Simulation summary

According to HSE03, Pd3Ni7 [#12] has a magnetization M of 0.7 Bohr magnetons per atom.